{"compound": "OH⁻ + PdO fragmentation channel of gas-phase PdO(OH)⁻", "method": "ωB97M-V//ωB97X-D3(BJ)", "remark": "not checked against measurements", "E_diss at 0 K [eV]": 3.53}
{"compound": "gas-phase dissociation Ta(NEtMe)⁺ (rearranged) → Ta⁺ + NEtMe", "method": "ωB97M-V//ωB97X-D3(BJ)", "remark": "not checked against measurements; a ground state's spin is unsure; an atom's spin-orbit lowering may be too small", "E_diss at 0 K [eV]": 4.52}
{"compound": "formation of the O⁺ fragment ion from gaseous WOCl4⁺ by neutral loss of WCl4", "method": "ωB97M-V//ωB97X-D3(BJ)", "remark": "not checked against measurements", "E_diss at 0 K [eV]": 9.21}
{"compound": "Ga⁺ + I dissociation channel of isolated GaI⁺", "method": "ωB97M-V//ωB97X-D3(BJ)", "remark": "not checked against measurements; the ion may have a lower form", "E_diss at 0 K [eV]": 0.18}
{"compound": "gas-phase dissociation AlH2(NMe3)⁺ → AlH2⁺ + NMe3", "method": "ωB97M-V//ωB97X-D3(BJ)", "remark": "not checked against measurements", "E_diss at 0 K [eV]": 3.03}
{"compound": "NiBr(NH2)⁻(g) → Ni(NH2)⁻(g) + Br(g)", "method": "ωB97M-V//ωB97X-D3(BJ)", "remark": "not checked against measurements; a ground state's spin is unsure", "E_diss at 0 K [eV]": 4.97}
{"compound": "gas-phase reaction Ru(PH3)⁻ → Ru⁻ + PH3", "method": "ωB97M-V//ωB97X-D3(BJ)", "remark": "not checked against measurements; a ground state's spin is unsure; spin-contaminated; an atom's spin-orbit lowering may be too small", "E_diss at 0 K [eV]": 0.70}
{"compound": "gas-phase dissociation MnMe(CO)⁺ → Mn(CO)⁺ + CH3", "method": "ωB97M-V//ωB97X-D3(BJ)", "remark": "not checked against measurements", "E_diss at 0 K [eV]": 2.56}
{"compound": "gas-phase dissociation 1-C4F8⁺ → C2F5⁺ + C2F3", "system": "parent molecule: octafluoro-1-butene", "method": "ωB97M-V//ωB97X-D3(BJ)", "remark": "not checked against measurements", "E_diss at 0 K [eV]": 3.55}
{"compound": "the gas-phase dissociation AlCl2(OPh)⁺ → AlCl2 + OPh⁺", "method": "ωB97M-V//ωB97X-D3(BJ)", "remark": "not checked against measurements", "E_diss at 0 K [eV]": 4.44}
{"compound": "gas-phase dissociation Zr(NH2)3(NMe2)⁻ → Zr(NH2)3⁻ + NMe2", "method": "ωB97M-V//ωB97X-D3(BJ)", "remark": "not checked against measurements; more diffuse functions might bind the anion more; the ion is at best metastable", "E_diss at 0 K [eV]": 3.05}
{"compound": "TiOI2⁻(g) → TiI2⁻(g) + O(g)", "method": "ωB97M-V//ωB97X-D3(BJ)", "remark": "not checked against measurements; unsure, as CCSD(T) disagrees; a ground state's spin is unsure", "E_diss at 0 K [eV]": 7.50}
{"compound": "the gas-phase dissociation ZrHF3⁻ → ZrF3 + H⁻", "method": "ωB97M-V//ωB97X-D3(BJ)", "remark": "not checked against measurements", "E_diss at 0 K [eV]": 2.93}
{"compound": "gas-phase dissociation Ir(OMe)3⁻ → Ir(OMe)2⁻ + OCH3", "method": "ωB97M-V//ωB97X-D3(BJ)", "remark": "not checked against measurements", "E_diss at 0 K [eV]": 2.26}
{"compound": "SiFBrI⁻(g) → SiFBr⁻(g) + I(g)", "method": "ωB97M-V//ωB97X-D3(BJ)", "remark": "not checked against measurements", "E_diss at 0 K [eV]": 3.43}
{"compound": "the gas-phase dissociation Ir(CO)(PF3)⁺ → Ir(CO) + PF3⁺", "method": "ωB97M-V//ωB97X-D3(BJ)", "remark": "not checked against measurements; includes a large, rough spin-orbit shift", "E_diss at 0 K [eV]": 5.06}